| Compound | Case | Functional | Remark | Shortest bond length Ti-O [Å] | Longest bond length Ti-O [Å] |
|---|---|---|---|---|---|
| OH-terminated anatase TiO2(001) (4.7 terminal OH nm⁻²) | surface Ti atom (bonded to 6 O; 1.5 Å below the adsorbate-free surface's top heavy atom) beside intact adsorbed SiCl4, 0.78 nm⁻² coverage | r²SCAN+rVV10 | the real surface's full reconstruction is left out | 1.80 | 2.15 |